MgCu2HfTe4 (I-42m) / TM / formation energy from the elements: -0.31 eV per atom
TaMo2PtSe8 (No. 10) / DFT (LDA) (remark: doubtful: it includes the strain energy of another functional's geometry) / formation energy from the elements: -0.41 eV per atom
Sc6ZnS2 (No. 190) / DFT-r2SCAN / formation energy from the elements: -0.89 eV per atom
NbNi2 (No. 139) / RPA@r²SCAN / formation energy from the elements: -0.24 eV per atom
Sc4Ag2MgAl (R-3m) / DFT-r2SCAN / formation energy from the elements: -0.26 eV per atom
HfZr2Zn3 (No. 139) / DFT-PBEsol / formation energy from the elements: -0.27 eV per atom
Cd6BeS3Te4 (R3m) / DFT-PBEsol / formation energy from the elements: -0.42 eV per atom
C3HClS3 (P21/c) / rVV10 / formation energy from the elements: 0.03 eV per atom
CaRuO4 (No. 88) / DFT-PBEsol (remark: not the ground state) / formation energy from the elements: -1.66 eV per atom
K2CdZnF6 (No. 225) / DFT-HSE06 / formation energy from the elements: -2.63 eV per atom
IrRhGe4 (No. 123) / DFT-PBEsol / formation energy from the elements: -0.31 eV per atom
Ag3GeS4 (No. 31) / MACE-MPA-0 (machine-learned potential) / formation energy from the elements: -0.17 eV per atom
Mn2Fe5Al (No. 139) / optB88-vdW (remark: doubtful: it includes the strain energy of another functional's geometry) / formation energy from the elements: -0.05 eV per atom
Mn4FePtCo4 (No. 99) / DFT-HSE06 (remark: doubtful: the cell isn't fully relaxed) / formation energy from the elements: -0.14 eV per atom
TiVPd4 (No. 12) / DFT (LDA) (remark: doubtful: it includes the strain energy of another functional's geometry) / formation energy from the elements: -0.49 eV per atom
BaCdMnZn2As2O2 (No. 107) / DFT-PBEsol / formation energy from the elements: -0.92 eV per atom
Au3GeS4 (No. 31) / DFT-PBEsol / formation energy from the elements: -0.03 eV per atom
Nb4W2Si3Ge (No. 8) / DFT-HSE06 (remark: doubtful: it includes the strain energy of another functional's geometry) / formation energy from the elements: -0.50 eV per atom
VHg (Pm-3m) / SCAN+rVV10 (remark: not the ground state) / formation energy from the elements: 0.27 eV per atom
PtWS4 (No. 166) / DFT-HSE06 (remark: doubtful: it includes the strain energy of another functional's geometry) / formation energy from the elements: -0.41 eV per atom
ScInN2 (No. 166) / DFT-r2SCAN / formation energy from the elements: -1.06 eV per atom
Fe7Au9 (No. 139) / SevenNet-0 (machine-learned potential) (remark: not the ground state) / formation energy from the elements: 0.17 eV per atom
ScNi3Si2 (No. 191) / DFT-PBEsol / formation energy from the elements: -0.76 eV per atom
InGeBi (No. 8) / DFT-PBEsol / formation energy from the elements: 0.12 eV per atom